Calculated properties

Crystal, System, Functional, Remark, Result
α-cristobalite SiO2(101) surface with 4.9 single silanols/nm², "etch step (*O)SiF3 + H2S(g) → *OH + SiF3(SH)(g) (H2S breaking the last Si-O back bond; once the site has reacted with 2 HF), 1.63 nm² supercell", rev-vdW-DF2//r2SCAN+rVV10, not checked against measurements, "ΔE_ads prior to reaction (< 0 when bound) -0.48 eV; E_rxn (non-interacting products minus non-interacting reactants) 0.70 eV; overall reaction energy at the best site identified (reactants and products both separated) 0.63 eV; reaction energy ΔEr (free reactants to adsorbed products, desorption excluded) 0.21 eV; desorption energy of the gas-phase product 0.50 eV"
"F-terminated Si(100)-(2×1), one F per dimer atom", "etch step (*Si)GeF3 + HF(g) → *SiH + GeF4(g) (HF breaking the last Ge-Si back bond; once the site has reacted with 2 F2; Ge in place of the reacting Si atom), surface unit cell of 1.18 nm²", r2SCAN+rVV10, not checked against measurements, "ΔE_ads before reaction (negative if bound) -0.43 eV; energy of the separated products relative to the separated reactants 0.11 eV; energy of the adsorbed products relative to the separated reactants, before desorption -0.41 eV; desorption energy (E_des) of the gas-phase product 0.53 eV"
(100)-(2×1) Si0.5Ge0.5 with one Cl on each dimer atom, "etch step (*Ge)(*Si)SiCl2 + HCl(g) → (*Ge)SiCl3 + *SiH (HCl breaking the Si-Si back bond; once the site has reacted with 1 Cl2), surface unit cell of 1.22 nm²", HSE06-D3(BJ)//r2SCAN+rVV10, not checked against measurements; includes the strain of a crowded layer; one random arrangement of the alloy, ΔE_ads before reaction (negative if bound) -0.18 eV; reaction energy from the separated reactants to the product -1.05 eV
hydroxylated wurtzite ZnO(0001) with 5.6×10¹⁴ cm⁻² bridging OH groups, "reaction O-GaEt2* + H2O → O-GaEt(OH)* + C2H6 (co-reactant's ligand exchange; following O-H* + GaEt3 → O-GaEt2* + C2H6; the grafted Ga is bonded to one O and one OH of the surface), surface cell area 1.08 nm²", r2SCAN+rVV10, not checked against measurements; the polar slab has an unscreened field, "adsorption energy of the reactant before it reacts (negative values mean binding) -1.44 eV; reaction energy with both reactants and products at infinite separation -1.05 eV; ΔE_rxn from the separated reactants to the separated products, at the most favourable site found -1.23 eV; E(adsorbed products) − E(separated reactants), before desorption -1.40 eV; E_des of the gaseous product 0.35 eV"
Ge(110) surface with all other surface sites capped by H, "reaction BH3(g) → BH2* + H* (dissociative adsorption) at two bonded surface atoms (bare Ge and bare Ge), surface cell area 1.36 nm²", rev-vdW-DF2//r2SCAN+rVV10, not checked against measurements, adsorption energy of the reactant before it reacts (negative values mean binding) -0.88 eV; reaction energy relative to the separated reactants -1.03 eV
β-Si3N4(0001) surface terminated with 6.0 F and 6.0 NH per nm², "ligand transfer F* + Al(CH3)3 → CH3* + AlF(CH3)2, which hands CH3 to a top Si atom (originally bonded to 3 N and 1 F), surface unit cell of 1.50 nm²", r2SCAN+rVV10, not checked against measurements, "ΔE_ads before reaction (negative if bound) -0.73 eV; energy of the separated products relative to the separated reactants -0.38 eV; energy of the adsorbed products relative to the separated reactants, before desorption -0.95 eV; desorption energy (E_des) of the gas-phase product 0.57 eV"
"a-InGaZnO4 surface, OH coverage 6.9 nm⁻²", "reaction O-Ga(NMe2)2* + H2O → O-Ga(NMe2)(OH)* + HNMe2 (co-reactant's ligand exchange; following O-H* + Ga(NMe2)3 → O-Ga(NMe2)2* + HNMe2; the grafted Ga is bonded to one O and one OH of the surface), surface cell area 1.16 nm²", HSE06-D3(BJ)//r2SCAN+rVV10, not checked against measurements; one patch of a glass that a learned potential made, "adsorption energy of the reactant before it reacts (negative values mean binding) -0.62 eV; reaction energy with both reactants and products at infinite separation -0.34 eV; E(adsorbed products) − E(separated reactants), before desorption -0.35 eV; E_des of the gaseous product 0.01 eV"
adsorbate-free Si0.25Ge0.75(001)-(2×1) with its in-plane lattice constrained to that of Si (−3.0%), "reaction PH3(g) → PH2* + H* (dissociative adsorption) at the two atoms of one dimer (bare Si and bare Si), surface cell area 2.36 nm²", HSE06-D3(BJ)//r2SCAN+rVV10, not checked against measurements; one random arrangement of the alloy, adsorption energy of the reactant before it reacts (negative values mean binding) -1.34 eV; reaction energy relative to the separated reactants -2.34 eV